Formula & Space group & Case & Method & Remark & Strain normal to the (001) plane [%] \\
\hline
Hf1 N2 Zr1 & P4/mmm & ε_biax = -3% in the (001) plane & DFT-PBEsol & - & 1.303 \\
SrCaRu2O6 & I-42m & -1.2% biaxial strain in the (001) plane & DFT-PBE & - & 0.917 \\
Cs1 I3 Pb1 & P4/mbm & ε_biax = +2% in the (001) plane & DFT-PBE & - & -0.907 \\
CuBiS2 & Pnma & +1.2% biaxial strain in the (001) plane & DFT-PBE & doubtful & -1.162 \\
fct FePt & - & ε_biax = +1.5% in the (001) plane & DFT-PBEsol & - & -1.594 \\
As1 Cl1 Mn2 & P4mm & ε_biax = +1.2% in the (001) plane & rev-vdW-DF2 & - & -1.493 \\
Fe1 Nb1 O6 Pb2 & P4/mmm & ε_biax = +1.6% in the (001) plane & DFT (r2SCAN) & - & -1.336 \\
Fe1 Ni6 Pt1 & P4/mmm & ε_biax = -4.5% in the (001) plane & DFT-PBEsol & - & 5.172 \\
Sc3InN4 & I4/mmm & +1% biaxial strain in the (001) plane & DFT-PBEsol & - & -0.661 \\
Al1 C1 N1 Zr1 & P4/mmm & ε_biax = -0.75% in the (001) plane & DFT-PBEsol & - & 0.548 \\
Co1 La2 Mn1 Si2 & P-4m2 & ε_biax = -1% in the (001) plane & DFT-PBE & - & 1.556 \\
Br1 Ca1 Cl1 & P2/m & ε_biax = -2.4% in the (001) plane & DFT-PBEsol & doubtful & 2.415 \\
Ag1 Nb1 & P4/mmm & ε_biax = +3% in the (001) plane & DFT-PBEsol & - & -4.055 \\
In4 S1 Se1 Te2 & I-4m2 & ε_biax = +1.5% in the (001) plane & DFT-PBEsol & - & -0.947 \\
defect chalcopyrite ZnIn2Te4 & - & ε_biax = -0.8% in the (001) plane & DFT-PBE & - & 0.735 \\
kesterite-type Cu2ZnSnS4 & - & ε_biax = -1.6% in the (001) plane & DFT-PBEsol & - & 2.045 \\
potarite (PdHg) & P4/mmm & +1.5% biaxial strain in the (001) plane & DFT-PBE & - & -2.141 \\
Al1 Cu2 Ga1 O4 & C2/m & ε_biax = -0.5% in the (001) plane & DFT-PBE & doubtful & 0.380 \\
Cl4 Cs1 In1 & P4_2/nmc & ε_biax = -0.75% in the (001) plane & DFT-PBEsol & - & 0.277 \\
Hf1 O4 Zr1 & P-4m2 & ε_biax = +1% in the (001) plane & DFT-PBE & - & -0.387 \\
epsilon-Ti2N & P42/mnm & -1.6% biaxial strain in the (001) plane & DFT (r2SCAN) & - & 0.808 \\
Sr2TiRuO6 & P4/mmm & -3% biaxial strain in the (001) plane & DFT-PBE & - & 2.312 \\
Mo1 O6 W1 & P4cc & ε_biax = -1.5% in the (001) plane & DFT (r2SCAN) & - & 0.818 \\
Ni1 Pd2 Pt1 Si4 & P4mm & ε_biax = -2.4% in the (001) plane & DFT-PBEsol & - & 2.002 \\